Calculated properties

## Cs₂STe₂ [No. 9], (0 0 1)-oriented surface
r²SCAN+rVV10 results
surface energy γ: 0.24 J m⁻²

## N₂OsTc₃ [No. 156]
r²SCAN results
volume: 11.2 Å³/atom

## ordered Zr₀.₇₅Ti₀.₂₅O₂ [No. 4]
DD-r²SCANH with spin-orbit coupling results
offset of the lowest direct gap above the band gap computed with DD-r²SCANH: 0.00 eV

## CsCuO [No. 139], temperature: 300
Boltzmann equation in r²SCAN+U results
κ_l,avg at room temperature from r²SCAN+U: 1.26 W/(m·K)
lowest directional κ_L at room temperature (r2SCAN+U, phonon BTE): 1.21 W/(m·K)
κ_L,max/κ_L,min at room temperature from the r²SCAN+U phonon BTE: 1.12
mean relative phonon linewidth at room temperature (BTE, r2SCAN+U): 4.20 %
proportion of κ_lat due to intermode phonon tunnelling at room temperature (Boltzmann transport, r²SCAN+U): 12.00 %

## ordered GeTe₀.₅Se₀.₅ [No. 160], wavelength: 1280, thickness: 2500, diameter: 30, bias: 5, gap: HSE06, bands: semilocal
AMSET (on r²SCAN's bands) results
photodiode electron mobility μ_n: 300.0 cm²/(V s)
μ_p in the photodiode: 173.7 cm²/(V s)

## CdBe3Se4 [Pmn21], carriers: holes
a model fitted to full electron-phonon transport (PBEsol, on bands fitted to HSE06's, with spin-orbit coupling) results
optimised power factor S²σ for hole doping (directional mean, model calibrated on full matrix elements): 7.3 μW/(cm K²)

## GaNbSi [No. 141], spin-orbit: if heavy
r²SCAN results
300 K resistivity of 8-nm-wide square nanowires from r2SCAN, corrected for spin-orbit interaction where applicable: 42.1 micro-ohm cm

## Li₂N₄SiW [No. 82]
r²SCAN results
shear elastic modulus: 65 GPa
Young's modulus E: 159 GPa